orthorhombic Ge2SiC (space group Pmn21) by r2SCAN => DOS near EF (about ±0.4 eV) 0.231 states/eV per atom